Calculated properties

* Si(001)-(2×1):H surface, apart from the reacting sites, reaction GeH3* + H* → GeH2* + H2(g) (elimination from an adsorbed fragment; the group's H leaves with the other site's H, and its Ge atom bonds to that site) at the two atoms of one dimer (Si-GeH3 and Si-H), surface cell area 2.36 nm²: HSE06-D3(BJ)//r2SCAN+rVV10 (remark: not checked against measurements; a lower path may exist; the saddle may be that of another motion) Ea 2.82 eV, Eb,rev referenced to the adsorbed products 1.56 eV